Zr2LaKSe6 (space group P4/mmm, #123), at 4.5 GPa
functional: HSE06
remark: doubtful: the step to a band edge, which was taken from another method's bands, may not hold here
theoretical band gap: 0.29 eV

AgCoO2 (silver cobalt oxide) (space group R-3m, #166)
functional: PBE
theoretical band gap: 0.00 eV

CsPbBr2I (space group P4/mmm), -1.6% uniaxial strain along [110]
functional: LDA
theoretical band gap: 1.15 eV

Zn2Cd4S3Se3 (space group P3m1, #156), +1.5% biaxial strain in the (0001) plane
functional: LDA
theoretical band gap: 0.36 eV

NbMoSe4 (space group P-6m2, #187), at 2 GPa
functional: LAK
theoretical band gap: 0.00 eV

WMnSrBaO6 (space group F-43m, #216)
functional: PBEsol+U
theoretical band gap: 1.04 eV

Pb7GeO8 (space group Cm), +2% biaxial strain in the (001) plane, other dimensions held
functional: PBE
theoretical band gap: 1.05 eV

ordered GaP0.5As0.5 (space group P3m1, #156), P3m1 order with 33% unlike pairs
functional: GW (G₀W₀@PBE)
theoretical band gap: 1.81 eV
lab value: GaP0.5As0.5 (alloy, F-43m): band gap 2.05 eV

ordered In0.8Al0.2P0.2As0.8 (space group Cm, #8), -3% biaxial strain in the (010) plane, other dimensions held
functional: HSE06@PBE
theoretical band gap: 1.14 eV

CoAgZn2 (space group P4/mmm), -0.5% biaxial strain in the (001) plane
functional: PBEsol
theoretical band gap: 0.00 eV

ZnCaO2 (space group P3m1, #156), -4.5% biaxial strain in the (11-20) plane, other dimensions held
functional: r2SCAN
theoretical band gap: 2.22 eV

Sn5Pb7Si4 (space group P3m1)
functional: rSCAN
theoretical band gap: 0.00 eV

K2SbNbO6 (space group P4/mmm, #123)
functional: LDA
theoretical band gap: 0.55 eV

Ti3C2 (space group R3m, #160), +2% biaxial strain in the (0001) plane
functional: optB86b-vdW
theoretical band gap: 0.00 eV

pyrite titania
functional: AM05+SOC
theoretical band gap: 1.34 eV
lab value: TiO2 (anatase, I41/amd): band gap 3.2 eV (bulk)

TlZnGe (space group P63mc, #186), on the lattice of LiTlGe
functional: PBEsol
theoretical band gap: 0.00 eV